crystal & symmetry & theory & mean distance from the Cd site to its 4 nearest neighbours [Å] \\
\hline
Ca$_4$Cd$_2$As$_2$BiSb & Cm, No. 8 & r2SCAN & 2.841 \\
Ag2CdGeSSe3 & Cm & HSE06 & 2.663 \\
Cd$_8$SeS$_3$Te$_4$ & C2, No. 5 & r2SCAN & 2.710 \\